Computed values

compound  case  theory  remark  result
baddeleyite-type hafnium(IV) oxide  pair made of scandium on the hafnium site and a copper interstitial (Sc$_{\mathrm{Hf}}$–Cu$_{\mathrm{i}}$), net spin 0 μB at charge 0 and 1 μB at charge -1, in a metastable form at charge 0  DD-r2SCAN  one charge is never the lowest (negative U)  ε(1−/0) − E$_v$ 5.68 eV; E$_c$ − ε(1−/0) 0.90 eV
a-SiO$_2$, surface OH number density = 4.1 per nm²  etch step (*O)2Si(OH)2 + HF(g) + HF(g) → (*O)2SiF(OH) + HF(g) + H2O(g) (HF replacing OH, with a second HF as the proton's relay), at a site where one Si atom starts bonded to O at 1.60, O at 1.63, O at 1.64, O at 1.64 Å, 1.45 nm² cell  HSE06-D3(BJ)//r2SCAN+rVV10  r2SCAN+rVV10 missed its lab check on barriers; a higher saddle may lie on the way; one patch of a glass that a learned potential made; one site of one small amorphous model; the surface is metastable, as it has a lower form  activation energy from the adsorbed state 0.90 eV; TS energy relative to separated reactants -0.32 eV; reverse reaction barrier with the products still adsorbed 0.62 eV; overall activation energy with desorption included, taken as the largest climb from any state to a later one 1.11 eV